When NiLiZn5 [#123] is calculated with PBEsol (remark: without LO-TO splitting), the top optical phonon is 376 cm⁻¹.